Calculations on ScGaN₂ (No. 166) with GGA-PBEsol yield an atomic volume of 10.3 Å³/atom. Calculations on HfTiO4 (Pmmm) (+0.75% uniaxial strain along [010]) with rSCAN yield an atomic volume of 11.5 Å³/atom.